First-principles data

r²SCAN ΔSCF on r²SCAN+rVV10 geometries run on adsorbate-free Mo(110), surface Mo atom (bonded to 10 Mo, and to C of the adsorbate; 0.1 Å above the adsorbate-free surface's top heavy atom; one of 2 alike) beside intact adsorbed CH2, adsorption density 0.89 nm⁻² finished: binding energy of the Mo 3d5/2 photoemission line (zero at the Fermi level, calibrated using one measured line) = 227.78 eV, ΔEB(Mo 3d5/2) relative to the substrate line = -0.12 eV, Mo 3d5/2 BE shift from the substrate line (initial-state part only) = 0.01 eV, final-state relaxation term in BE(Mo 3d5/2) − BE(substrate Mo 3d5/2) = -0.13 eV
HSE06 hybrid DFT run on orthorhombic HfO2 [Pca21, No. 29], complex of a Sc dopant on a Hf site and a Sr dopant on a Hf site (ScHf–SrHf), lowest-energy structure taken separately for each charge (remark: the pair may not be bound; its two charges lie on unlike sites or axes; not checked against measurements) finished: charge-state transition level (-/3-) referenced to the VBM = 1.63 eV, linear pressure coefficient of ε(-1/-3) − E_VBM = 8 meV/GPa, rate of change with pressure of EC − ET for the (-1/-3) level = 1 meV/GPa
r²SCAN+rVV10 run on Si0.5Ge0.5(100)-(2×1) at 1 ML H coverage (one H on each dimer atom), band of the bend of GeH bonded to three Si (2 modes per cell) at the reacting site after the step Si-H* + Hf(NEtMe)4 → Si-Hf(NEtMe)3* + HNEtMe, 1.2 nm² per periodic cell (remark: one random arrangement of the alloy; the product may have lower forms) finished: harmonic vibrational frequency (intensity-weighted average) = 581 1/cm, vibrational wavenumber in the harmonic approximation with hydrogen exchanged for deuterium = 418 1/cm
r²SCAN on HSE06 geometries run on ZnO, complex of an Ag dopant on a Zn site and a Zn vacancy (AgZn–VZn), spin-1 center in the +1 charge state, symmetry close to C1 (remark: the ground state is unsure) finished: combined contribution of all silver atoms to the net spin magnetisation = 0.00 electrons, combined contribution of all oxygen atoms to the net spin magnetisation = 1.83 electrons, combined contribution of all zinc atoms to the net spin magnetisation = 0.17 electrons
DD-PBE0 on HSE06 geometries run on bixbyite In2O3 [Ia-3, No. 206], complex of an Al dopant on an In site and a Zn dopant on an In site (AlIn–ZnIn), charge 0, spin 1/2, on the In site with 6 O at a mean 2.18 Å and the In site with 6 O at a mean 2.19 Å, about C1 symmetry, nucleus: Al with 6 O at 1.91 to 2.02 Å, part of the defect, 1.99 Å from the atom with the most spin (remark: a lower, rearranged state exists; the isotropic part lacks core polarization) finished: isotropic hyperfine parameter a for ²⁷Al = -19.2 MHz, b(²⁷Al) = (A∥ − A_iso)/2 = 0.87 MHz
DD-PBE0 on HSE06 geometries run on alpha-Al2O3 [R-3c], Re on Al's site, charge +2, spin 1, about C1 symmetry, nucleus: Al with 6 O at 1.84 to 1.96 Å, 3.33 Å from the atom with the most spin, the lower in axial coupling's size of 2 such finished: ²⁷Al nuclear quadrupole coupling constant (NQCC) = -1.65 MHz, spin density integrated over the atom's Voronoi cell = 0.005 electrons
r²SCAN ΔSCF on r²SCAN+rVV10 geometries run on adsorbate-free Co(0001), C atom (bonded to 3 H and C) of intact adsorbed BuNH2, adsorption density 1.19 nm⁻² (remark: not checked against measurements) finished: initial-state part of the C 1s shift (relative to C bonded to 3 H and C in gaseous BuNH2, after adding the adsorbate-free surface's work function) = 1.08 eV
rev-vdW-DF2 run on Ru(acac)2(CO)2 adsorbed on Ru(0001) precovered with 15.7 Zn per nm², 1.59 nm² cell, acac: acetylacetonate (remark: this method missed its lab check on clean surfaces; it binds differently on the clean surface) finished: weakening of adsorption relative to the clean surface (positive if weaker) = 2.38 eV
HSE06 hybrid DFT run on MgO, Tc dopant on a Mg site (TcMg), charge 0, spin 1/2, about D4h symmetry, nucleus: O with 5 Mg at 2.03 to 2.09 Å and 1 Tc at 2.21 Å, 2.21 Å from the atom with the most spin, mean of 2 alike finished: isotropic hyperfine parameter a for ¹⁷O = 0.75 MHz, axial component of the ¹⁷O hyperfine tensor, (A∥ − A_iso)/2 = -0.02 MHz, electric quadrupole interaction constant eQV_zz/h of O-17 = -2.40 MHz, asymmetry parameter η = 0.00, spin density integrated over the atom's Voronoi cell = -0.004 electrons, integrated p spin density inside the atomic PAW sphere = -0.005 electrons
r²SCAN on r²SCAN+rVV10 geometries run on glassy GeS2, reaction S-S + HBr → S-Br + H-S of one molecule with one S-S bond, at one 2.06 Å bond picked for a low product, with the attacked S bonded to 1 S and 1 Ge, and the leaving S to 1 S and 1 Ge at an angle of 114° to the bond (remark: the same calculation in r2SCAN+rVV10 missed its lab check on reaction energies; a learned potential made the glass) finished: net reaction energy E_rxn (reference: molecule in vacuum and empty glass matrix, negative values favorable) = -0.38 eV
PBEsol ΔSCF on r²SCAN+rVV10 geometries run on bare Cu(111), In atom (bonded to 3 Cu of the surface) of reacted InI3 (split into In (on Cu) and 3 × I (on Cu)), coverage 1.14 per nm² (remark: its lab check passed, but had no case like this; its calibration, in a metal, may not carry over; other products may be lower) finished: binding energy of the In 3d5/2 photoemission line (zero at the Fermi level, calibrated using one measured line) = 444.13 eV
DFT (PBEsol) run on polar orthorhombic ZrO2 (space group Pca2_1) with 6.25% of the cations replaced by Al and 3.12% by W, fully relaxed at zero stress, one Zr29Al2WO64 special quasirandom structure, uniform switching path that exchanges the polar and spacer layers (remark: not checked against measurements) finished: barrier height for polarization switching = 21.7 meV per formula unit, ΔE between final and initial polarization states, E_final − E_initial, with dopants kept on their original sites = 7.5 meV per formula unit, ½ΔP on switching, c-axis component = 42.2 μC/cm2